Simulation summary

## NbHf$_3$CN$_3$ in Pm$\bar{3}$m
SevenNet-l3i5 (machine-learned potential) results
isotropic aggregate V$_P$: 6.023 km s⁻¹
transverse acoustic velocity v$_T$ in polycrystalline form: 3.233 km s⁻¹
θ$_D$ from elastic constants: 473.7 K

## Rb3BAs2 in C2/c
HSE results
computed lowest direct bandgap: 2.368 eV